First-principles data

Ag5Si in Amm2 by MS-B86bl -> V/N 16.6 A^3/atom
TiZrBi in I4/mmm by r²SCAN -> V/N 22.3 A^3/atom
B3P2Sb in P3m1, +1.5% equibiaxial strain in (0001) by r²SCAN -> V/N 14.1 A^3/atom
Ag2Ga5Al in I4/mmm by r2SCAN+SOC -> V/N 17.3 A^3/atom